{"compound": "BAs(100) [F-43m] on SiC2N4(100) [Pn-3m], fit 2", "method": "r²SCAN+rVV10 with HSE06 band edges", "band offset VBM(film) − VBM(substrate) [eV]": 2.14, "band offset CBM(film) − CBM(substrate) [eV]": -1.67}
{"compound": "Ge0.875Si0.125/Ge0.40625Si0.59375 heterostructure, (001) orientation, at the in-plane lattice constant of Si0.25Ge0.75", "method": "HSE06 with spin–orbit coupling", "band offset CBM(second layer) − CBM(first layer) [eV]": -0.415, "band offset VBM(first layer) − VBM(second layer) [eV]": 0.331, "computed band gap Eg of the first layer [eV]": 0.856, "computed band gap Eg of the second layer [eV]": 0.772}
{"compound": "YB2(10-11) [P6/mmm] on top of As2SO6(001) [P2_12_12]", "method": "r²SCAN+rVV10", "shortest interatomic distance across the interface [Å]": 2.12, "interface dipole barrier [eV]": -1.86}
{"compound": "Ni2Ge(001) [Pnma] on top of BaO(100) [Fm-3m]", "method": "r²SCAN+rVV10 with HSE06 band edges", "remark": "this method failed a lab check: a barrier's change between two metals on one substrate", "Schottky barrier Φn [eV]": 0.919, "Schottky barrier Φp [eV]": 2.31}